Computed values

formula & case & theory & remark & result \\
\hline
the transition state for diffusion of Cl into the Si-terminated TaSi2(10-12) surface & 1.0 Cl atoms/nm², between its most stable site on the surface and that up to 2.15 Å deep & rev-vdW-DF2 & the saddle leads to a state with a displaced host atom & Cl vib. freq. (fixed host, lower of 2 modes ⊥ to path) 152 cm⁻¹; Cl local vibrational mode (LVM) frequency, higher of two normal to the migration path, host frozen 431 cm⁻¹ \\
an extra Cl atom in amorphous Mo2C & in one cell, at the most stable site, with nearby atoms Mo 2.35, Mo 2.40, Mo 2.42, Mo 2.47, Mo 2.52 Å away & DFT-r2SCAN & a most stable site has a host atom moved to another place, and a lower one may have been missed; a learned potential made the glass & ν$_{min}$ of the three Cl modes (host fixed) 240 cm⁻¹; second-highest of the three vibrational frequencies of Cl in the frozen host 347 cm⁻¹; highest of the three Cl vibrational frequencies with host atoms fixed 374 cm⁻¹ \\